Calculated properties

Q: What does r2SCAN on r2SCAN+rVV10 geometries give for an N atom (bonded to 2 C and Ta; N-C 1.45 Å, N-Ta 1.94 Å; one of 2 alike) of intact adsorbed Ta(NMe2)5 on bare (010) surface of NiSi (space group Pnma, b < a and b < c) (coverage 0.44 per nm²) (remark: the thin slab distorts; the surface is metastable, as it has a lower form; at best metastable, as a reacted form is lower)?
A: The Bader effective charge of nitrogen in the ground state is -1.25 e and the difference between the highest and lowest initial-state N 1s shifts of like atoms is 0.09 eV.

Task: estimate the r2SCAN on r2SCAN+rVV10 geometries result for an N atom (bonded to 2 C and Si) of intact adsorbed SiH3(NEt2) on Ir(111), with a quarter layer of O in fcc hollows (2×2) (coverage 0.98 per nm²) (remark: at best metastable, as a reacted form is lower).
Answer: Bader effective charge of nitrogen in the ground state -1.54 e, Bader charge of N with the core hole (hole charge included) -1.36 e and Bader electrons gained by the adsorbate upon core-hole creation (overestimates the charge transfer) 0.48

Q: What does DFT (r2SCAN) give for the complex formed by a boron vacancy and an interstitial hydrogen atom in h-boron nitride (space group P63/mmc) (at the measured lattice, charge -2, atom: N with 2 B at 1.38 Å, 1.5 Å from the defect)?
A: The ground-state partial charge on nitrogen from Bader analysis is -2.12 e and the Δq_Bader(N) relative to the pristine bulk is 0.10 e.

Task: estimate the r2SCAN on r2SCAN+rVV10 geometries result for an N atom (in a molecule with no bond to the surface; bonded to 2 C and Si; accepting an H bond from O) of intact adsorbed SiH3(NiPr2) on amorphous InGaZnO4 with 6.9 OH groups/nm² (coverage 0.86 per nm²) (remark: one small patch, and a learned potential made the glass; the surface is metastable, as it has a lower form).
Answer: Bader effective charge of nitrogen in the ground state -1.50 e, Bader charge of N with the core hole (hole charge included) -1.32 e and Bader electrons gained by the adsorbate upon core-hole creation (overestimates the charge transfer) 0.12